DFT results

| crystal | case | functional | remark | result |
|---|---|---|---|---|
| single H trapped at an O vacancy in amorphous In–Sn–O with an In:Sn cation ratio of 9:1 | mean value over the sites | DD-PBE0 | a learned potential made the glass; not checked against measurements; leaves out levels buried in the valence band, so may be too shallow; some of its traps are shallow in r2SCAN, and may ionise in a larger cell | position of the filled Kohn-Sham defect state relative to the CBM, q = -1 -1.03 eV |
| V_O defect in amorphous In-Sn-Zn oxide, In/Sn/Zn = 3/1/2 | mean value over the sites | HISS | a learned potential made the glass; leaves out levels buried in the valence band, so may be too shallow; some of its traps are shallow in r2SCAN, and may ionise in a larger cell | position of the filled Kohn-Sham defect state relative to the CBM, q = 0 -1.34 eV |
| an O vacancy holding one H in amorphous In-W oxide (In:W = 14:1) | mean over sites | HISS | a learned potential made the glass; not checked against measurements; leaves out levels buried in the valence band, so may be too shallow; some of its traps are shallow in r2SCAN, and may ionise in a larger cell | position of the filled Kohn-Sham defect state relative to the CBM, q = -1 -1.06 eV |
| interstitial H in amorphous In-La oxide (In:La = 5:1) | mean over sites | HSE06 | a learned potential made the glass; not checked against measurements; leaves out levels buried in the valence band, so may be too shallow; some of its traps are shallow in r2SCAN, and may ionise in a larger cell | filled Kohn-Sham defect level relative to the conduction band minimum, charge -1, as a hydroxyl beside two trapped electrons -0.98 eV |
| interstitial hydrogen in amorphous tin zinc oxide (Sn:Zn = 1:2) | mean value over the sites | HISS | a learned potential made the glass; not checked against measurements; leaves out levels buried in the valence band, so may be too shallow; some of its traps are shallow in r2SCAN, and may ionise in a larger cell | filled Kohn-Sham defect level relative to the conduction band minimum, charge -1, as a hydroxyl beside two trapped electrons -1.50 eV |
| H_O (one H on an O site) in amorphous In-Hf-Zn oxide with In:Hf:Zn = 3:1:2 | mean value over the sites | HISS | a learned potential made the glass; not checked against measurements; leaves out levels buried in the valence band, so may be too shallow; some of its traps are shallow in r2SCAN, and may ionise in a larger cell | position of the filled Kohn-Sham defect state relative to the CBM, q = -1 -1.73 eV |
| O vacancy in amorphous In2O3 (in cells of 150 atoms) | mean value over the sites | r2SCAN | a learned potential made the glass; probably too shallow; leaves out levels buried in the valence band, so may be too shallow; some of its traps are shallow in r2SCAN, and may ionise in a larger cell | position of the filled Kohn-Sham defect state relative to the CBM, q = 0 -0.18 eV |
| V_O defect in amorphous In-W-Zn oxide, In/W/Zn = 3/1/2 | mean value over the sites | DD-PBE0 | a learned potential made the glass; leaves out levels buried in the valence band, so may be too shallow; some of its traps are shallow in r2SCAN, and may ionise in a larger cell | position of the filled Kohn-Sham defect state relative to the CBM, q = 0 -2.40 eV |
| single H trapped at an O vacancy in amorphous In–W–O with an In:W cation ratio of 5:1 | mean value over the sites | HISS | a learned potential made the glass; not checked against measurements; leaves out levels buried in the valence band, so may be too shallow; some of its traps are shallow in r2SCAN, and may ionise in a larger cell | position of the filled Kohn-Sham defect state relative to the CBM, q = -1 -1.65 eV |